Computed values

With PBEsol, we obtain for tetragonal Mg$_{2}$Hf$_{2}$Ti [I4/mmm] a density of states within about 0.4 eV of the Fermi level of 0.749 states/eV per atom.

With rVV10, we obtain for a slab model of the (111) surface of Pd$_{6}$Zn$_{2}$B (≈9-Å-thick layer, indices in the ordered crystal's lattice basis) a theoretical band gap of 0.00 eV.